Calculated properties

zinc-blende GaAs (F-43m), C on As's site next to a vacancy of As, charge +1, spin 1/2, about Cs symmetry, nucleus: As with 4 Ga at 2.45 to 2.48 Å, 2.45 Å from the atom with the most spin, mean of 2 alike by PBEsol on HSE06 geometries (remark: this charge is never the stable one; the isotropic part lacks core polarization; in a test radical the isotropic part was over 25% off the all-electron value) => Fermi contact hyperfine constant of ⁷⁵As 14.5 MHz, b(⁷⁵As) (anisotropic hf term, A∥ = a + 2b) 8.32 MHz